Simulation summary

## the reaction HCOOH* → COOH* + H* on Mo(321)
rev-vdW-DF2 results
remark: not checked against measurements
reaction energy at infinite separation of the adsorbed species: -0.60 eV